Simulation summary

Calculations on Sm2ReO5 [P4/n] with r²SCAN shifted to the HSE06 gap yield a refractive index at long wavelengths of 2.33, an electronic permittivity of 5.41, a refractive index at 589 nm of 2.45, a birefringence at long wavelengths of 0.211, a birefringence at 589 nm of 0.270 and an onset of direct absorption at 1 per μm of 2.53 eV.

Calculations on K2MnRh2S6 [#12] with r²SCAN shifted to the HSE06 gap yield a refractive index at long wavelengths of 2.99, an electronic permittivity of 8.96, a refractive index at 589 nm of 3.14, a birefringence at long wavelengths of 0.727, a birefringence at 589 nm of 1.131 and an onset of direct absorption at 1 per μm of 1.66 eV.

Calculations on Rb2Ba2NpO6 [C2/m] with r²SCAN shifted to the HSE06 gap yield a refractive index at long wavelengths of 1.77, an electronic permittivity of 3.12, a refractive index at 589 nm of 1.80, a birefringence at long wavelengths of 0.090, a birefringence at 589 nm of 0.098 and a Abbe number of 36.

Calculations on Rb3Sr2UTe6 [#12] with r²SCAN+rVV10 shifted to the HSE06 gap yield a refractive index at long wavelengths of 2.44, an electronic permittivity of 5.94, a refractive index at 589 nm of 2.41, a birefringence at long wavelengths of 0.121, a birefringence at 589 nm of 0.320 and an onset of direct absorption at 1 per μm of 1.59 eV.

With r²SCAN shifted to the HSE06 gap, we obtain for NaCuScCl6 [#5] a refractive index at long wavelengths of 1.77, an electronic permittivity of 3.15, a refractive index at 589 nm of 1.82, a birefringence at long wavelengths of 0.131, a birefringence at 589 nm of 0.160 and a Abbe number of 22.

Calculations on o-silicon diphosphide [#55] with r²SCAN+rVV10 shifted to the HSE06 gap yield a refractive index at long wavelengths of 3.01, an electronic permittivity of 9.06, a refractive index at 589 nm of 3.34, a birefringence at long wavelengths of 0.218, a birefringence at 589 nm of 0.224 and an onset of direct absorption at 1 per μm of 2.19 eV.

With r²SCAN shifted to the HSE06 gap, we obtain for LaY(AsO4)2 [#82] a refractive index at long wavelengths of 1.87, an electronic permittivity of 3.50, a refractive index at 589 nm of 1.90, a birefringence at long wavelengths of 0.023, a birefringence at 589 nm of 0.024 and a Abbe number of 54.

Calculations on Tl2Au2P2Se6 [#12] with r²SCAN+rVV10 shifted to the HSE06 gap yield a refractive index at long wavelengths of 2.90, an electronic permittivity of 8.39, a refractive index at 589 nm of 3.32, a birefringence at long wavelengths of 0.043, a birefringence at 589 nm of 0.167 and an onset of direct absorption at 1 per μm of 2.15 eV.

With r²SCAN shifted to the HSE06 gap, we obtain for AgHfF6 [#225] a refractive index at long wavelengths of 1.53, an electronic permittivity of 2.33, a refractive index at 589 nm of 1.63, an onset of direct absorption at 1 per μm of 2.50 eV, a theoretical onset above band gap of 0.24 eV and an onset of direct absorption at 10 per μm of 2.66 eV.

With r²SCAN shifted to the HSE06 gap, we obtain for silicon(IV) oxide [#82] a refractive index at long wavelengths of 1.43, an electronic permittivity of 2.04, a refractive index at 589 nm of 1.44, a birefringence at long wavelengths of 0.003, a birefringence at 589 nm of 0.003 and a Abbe number of 89. Experimentally, SiO2 (phase not stated) has an electronic permittivity of 2.37. Experimentally, SiO2 (quartz, P3121) has a size of the birefringence of 0.009 (amethyst quartz). Experimentally, SiO2 (α-quartz, P3121) has a refractive index of 1.5442 (at 589.2 nm).

With r²SCAN shifted to the HSE06 gap, we obtain for Na5EuTaP4 [Cc] a refractive index at long wavelengths of 2.49, an electronic permittivity of 6.19, a refractive index at 589 nm of 2.59, a birefringence at long wavelengths of 0.229, a birefringence at 589 nm of 0.396 and an onset of direct absorption at 1 per μm of 1.55 eV.

Calculations on Ba2YAlTe5 [#36] with r²SCAN+rVV10 shifted to the HSE06 gap yield a refractive index at long wavelengths of 2.63, an electronic permittivity of 6.89, a refractive index at 589 nm of 2.93, a birefringence at long wavelengths of 0.065, a birefringence at 589 nm of 0.159 and an onset of direct absorption at 1 per μm of 1.98 eV.